V₂SbS (space group R3m) by MACE-MPA-0 (machine-learned potential) → elastic tensor component C11 117.0 GPa, elastic tensor component C12 60.12 GPa, elastic tensor component C13 55.51 GPa, elastic tensor component C33 158.6 GPa, elastic tensor component C44 -14.21 GPa
Nb₂TiSnS₈ (space group P-1), -1.5% uniaxial strain parallel to [001] by rVV10 → volume per atom 21.2 Å³ per atom
frankdicksonite (BaF₂) by PET-MAD-S 1.6+D3(BJ) (machine-learned potential) → highest zone-center phonon frequency of the computed cell 320.6 cm^-1
Hf3N4 (space group C2/m) by HSE06 → computed minimum direct band gap 1.938 eV [lab value: Hf3N4 (cubic Th3P4 type, I-43d): band gap 1.8 eV (nearly direct; spectroscopy combined with theory, soft X-ray spectroscopy)]
Ta₇Mo (space group Cmmm), biaxially strained by -2.4% in the (010) plane by optPBE-vdW → density of states within about 0.2 eV of the Fermi energy 1.221 states/eV per atom, strain energy 17.81 meV per atom, direction-averaged in-plane stress σip (positive for tension) -6.797 GPa
Cu3Ir4Pb2 (space group P-3m1) by HISS → density of states within about 0.2 eV of the Fermi energy 0.379 states/eV per atom
CsVCl₆ (space group R-3) by rSCAN → computed band-gap energy 1.16 eV
Be₂Zn₃Se₄Te (space group R3m), biaxially strained by -2% in the (11-20) plane by HSE06 → computed minimum direct band gap 2.559 eV, strain energy 7.369 meV per atom, direction-averaged in-plane stress σip (positive for tension) -2.752 GPa
La₂PtAu (space group R3m) by HSE06 (remark: without LO-TO splitting) → highest optical phonon frequency at Γ 133 cm^-1
NiSn3Pb (space group C2221) by r2SCAN → average bond length from Pb to its 8 closest atoms 3.072 Å
NbSbP₂O₁₀ (space group P4mm), biaxially strained by +1.6% in the (001) plane by PBEsol (remark: doubtful) → average ε∞ 4.182, n_avg (long-wavelength limit, mean over directions) 2.045
Cu₄MnSe₄ (space group I-42m), P = 8 GPa by PBEsol → volume per atom 17.1 Å³ per atom
NbMoCo₂ (space group Cmmm) by PBEsol → E_f -0.03 eV/atom
BeZn₃Te₄ (space group P-4m2), biaxially strained by -1.2% in the (100) plane by OFR2 → volume per atom 26.0 Å³ per atom
BaSrPdZn (space group R3m) by r2SCAN → phonon-limited basal-plane resistivity at 300 K 30.79 μΩ·cm, c-axis ρe-ph at 300 K 33.25 μΩ·cm, electron-phonon coupling parameter 0.201, mean free path of electrons at 300 K 10.45 nm
InGaAs2O8 (space group P-1) by MACE-MPA-0 (machine-learned potential) (remark: without LO-TO splitting) → highest optical phonon frequency at Γ 738 cm^-1
LuMgNO (space group P4/mmm) by PET-OMat-S (machine-learned potential) → volume per atom 12.0 Å³ per atom
Sc2GaAl (space group Pmma) by AM05 (remark: doubtful: it includes the strain energy of another functional's geometry) → E_f -0.54 eV/atom
Sr₂ScSbO₆ (space group I4/m), biaxially strained by +1.6% in the (110) plane by r2SCAN → c lattice constant 8.256 Å, crystallographic density Dx 5.458 g/cm^3, mean nearest-neighbour distance 2.127 Å, shortest center-to-vertex distance in the Sc coordination polyhedron 2.064 Å, largest Sc–ligand distance in the first coordination shell 2.124 Å, strain perpendicular to the (110) plane -0.909 % [lab value: unstrained Sr2ScSbO6 (tetragonal): density 5.49 g/cm³]
GaAl₂BN₄ (space group I-4), P = 4 GPa by r2SCAN (remark: without LO-TO splitting) → highest optical phonon frequency at Γ 826 cm^-1
Ta₂Nb₃V (space group R-3m) by PET-OMAD-S (machine-learned potential) → transverse acoustic velocity vT in polycrystalline form 1.749 km/s, Debye temperature (elastic) 228.5 K
Y₂Rh₃Si (space group R-3m) by LDA → volume per atom 16.5 Å³ per atom
GaAl₂N₂P (space group Cm), biaxially strained by +1.2% in the (100) plane by HSE06 → computed band-gap energy 1.10 eV
Hf₂TiSSe₅ (space group Cm), P = 3 GPa by r2SCAN+D3(BJ) → cell length a 13.24 Å, b 3.620 Å, c lattice constant 8.561 Å, crystallographic density Dx 6.962 g/cm^3, mean nearest-neighbour distance 2.551 Å, shortest center-to-vertex distance in the Se coordination polyhedron 2.538 Å